## (101) surface of α-cristobalite SiO2 with 4.9 Q³ silanols/nm², band of the O-H stretch of OH bonded to Si (one mode per cell) at the reacting site before the step O-SiMe3* + Sn(NMe2)4 → O-Sn(NMe2)3* + SiMe3(NMe2) (earlier: SiMe3(NMe2) binds at O-H and loses NMe2 as HNMe2), 1.6 nm² surface cell
rev-vdW-DF2 results
remark: such values missed their lab check in r2SCAN+rVV10
band position (harmonic approximation): 3653 cm-1

## cubic wolfram (space group Im-3m, No. 229), random substitution of tungsten by sulfur, N_defects/N_sites = 3.0/100
PBEsol results
root-mean-square displacement of atoms from their ideal lattice positions: 0.07 Å
maximum principal strain relative to the perfect crystal at equal volume, in any cell, ±2 percentage points: 0.1 %

## amorphous 3:2:1 indium-gallium-zinc oxide, In atom (neighbours O at 2.04, 2.10, 2.10, 2.12, 2.37 and 2.50 Å; nearest metal Zn at 3.05 Å; 2.33 Å from the defect) at interstitial H (charge +1; as a hydroxyl; nearest metals In at 2.3 Å, In at 2.5 Å, In at 2.6 Å, Zn at 2.7 Å and In at 2.8 Å)
r2SCAN results
remark: not checked against measurements; a learned potential made the glass; without the cell's charged background, about 0.2 eV higher per unit of positive charge; with the core hole its sign may differ
initial-state In 1s core-level binding energy shift relative to the In average in the defect-free film: 0.28 eV
initial-state In 1s core-level shift (CLS) from the same atom's binding energy in the pristine structure: 0.51 eV

## the reaction MoO2Br2* + H* → MoO2Br* + HBr* on Mo(321) precovered with 10.8 H per nm², 1.11 nm² cell
harmonic transition-state theory on rev-vdW-DF2 results
remark: this method missed its lab check on clean surfaces' barriers; it may split as it lands; a ligand has nearly left the adsorbed molecule; the layer rearranges into a higher form than its reference, and a lower one may exist; close to its periodic image, so may depend on the cell's size; the path's real top is probably higher; only an estimate, as no saddle converged; may be too fast, as any rise to the separated fragments isn't counted
200 °C forward rate constant per site at unit coverages, log10(k/s⁻¹): -6.7
300 °C forward rate constant per site at unit coverages, log10(k/s⁻¹): -2.9
400 °C forward rate constant per site at unit coverages, log10(k/s⁻¹): -0.2

## silylation channel of the gas-phase CuI + Si2Cl6 reaction leading to Cu(SiCl3) + SiCl3I
transition-state theory with Eckart tunneling on r²SCAN-D4//ωB97X-D3(BJ) results
remark: not checked against measurements
log10 of the high-pressure-limit rate constant (cm³ molecule⁻¹ s⁻¹) at 100 °C: -10.5
log10 of the high-pressure-limit rate constant (cm³ molecule⁻¹ s⁻¹) at 200 °C: -10.8
log10 of the high-pressure-limit rate constant (cm³ molecule⁻¹ s⁻¹) at 300 °C: -11.4
log10 of the high-pressure-limit rate constant (cm³ molecule⁻¹ s⁻¹) at 400 °C: -11.8

## bare Si0.5Ge0.5(100), with buckled dimers (p(2×2)), surface Ge atom (bonded to 2 Si and Ge, and to Cl of the adsorbate; 0.5 Å below the adsorbate-free surface's top heavy atom) beside reacted ClF3 (split into Cl (on Ge) and 3 × F (on Si)), coverage 0.82 per nm²
HSE06 ΔSCF on r²SCAN+rVV10 geometries results
remark: one random arrangement of the alloy; a 3p hole stands in for the 3d one; other products may be lower
Ge 3d5/2 binding energy (referenced to the vacuum level of the adsorbate-free surface, calibrated to one measured line): 34.54 eV
ΔEB(Ge 3d5/2) relative to the substrate line: 0.61 eV

## Si(111)-H (one H per top Si atom) with Cl substituted for H at 7.8 nm⁻², one impact of a neutral 50 eV Ar atom, normal incidence, impact parameter 1.72 Å to Cl (2.1 Å above the top) and 1.72 Å to Si (at the top), slab at 0 K
r²SCAN molecular dynamics results
remark: one trajectory, not a mean
shortest distance reached between the projectile and any chlorine atom: 1.92 Å
shortest distance reached between the projectile and any silicon atom: 1.49 Å
max. recoil energy (target Si atoms): 14.45 eV
max. recoil energy (target Cl atoms): 4.52 eV

## gaseous AsMe2Ph, name: dimethyl(phenyl)arsine
CCSD(T)//ωB97X-D3(BJ) results
remark: not checked against measurements
vertical ionisation energy (VIE): 8.63 eV
adiabatic ionisation potential (AIP): 7.76 eV

## clean Al(111), ordered monolayer of the thiol C4H10S (R-SH → RS* + ½ H2, R = butyl), molecular coverage 4.15 nm⁻², 2 per periodic cell
optB88-vdW on rev-vdW-DF2 geometries results
remark: this kind of calculation missed its lab check; such changes were mostly too negative; noisy by about 0.05 eV; a thicker slab binds a little more weakly
ΔΦ: -0.79 eV

## gaseous MnCp(CO)(PF3)⁻, doublet, anion of: carbonyl(cyclopentadienyl)(trifluorophosphine)manganese
ωB97X-D3(BJ) results
q_Hirshfeld(Mn): -0.09 e
Hirshfeld charge on the Cp ligand: -0.29 e
q_Hirshfeld(CO): -0.32 e
Hirshfeld partial charge on PF₃: -0.30 e
integrated spin density on the Mn atom (Hirshfeld partitioning): 1.19
Hirshfeld spin on Cp: 0.04

## the product complex of the gas-phase ligand exchange WH(CH3)5 + AlH3 → WH2(CH3)4 + AlH2(CH3), singlet
r²SCAN-D4//ωB97X-D3(BJ) results
remark: not checked against measurements
H_rel (298 K, separated reactants as zero): -209.6 kJ mol⁻¹

## neutral hydrolysis of the Si-O bond of Si(CH2OH)(OH)2-OSiH3 in water (cluster model of a low-k film or silane monolayer), associative route in pure H₂O, 3 explicit waters in addition to the reactants
ωB97M-V/C-PCM//B3LYP-D4 results
remark: this method missed its lab check
reactant-complex free energy at 25 °C, referenced to the free reactants: 7.2 kJ mol⁻¹
Gibbs free energy change for forming the intermediate adduct from the separated reactants at 25 °C: 85.5 kJ mol⁻¹
Gibbs free energy change from the separated reactants to the product complex at 25 °C: 27.2 kJ mol⁻¹